Simulation summary

formula  case  method  remark  d_Al-O [Å]  d_Al-C [Å]  d_min(Al_ads–O_surf) [Å]  longest adsorbate–surface Al–O bond [Å]  height above the topmost non-hydrogen atom of the adsorbate-free surface [Å]
OH-terminated amorphous InGaZnO4 (6.9 OH nm⁻²)  Al atom (in C2H6AlO; bonded to O and C, and to 2 O of the surface) of the adsorbed product of the step O-AlEt2* + H2O → O-AlEt(OH)* + C2H6 (earlier: AlEt3 monomer binds at O-H and loses Et as C2H6), surface concentration Γ = 0.86 nm⁻²  r2SCAN+rVV10  one small patch, and a learned potential made the glass; the surface is metastable, as it has a lower form; the product may have lower forms  1.74  1.96  1.81  1.83  0.3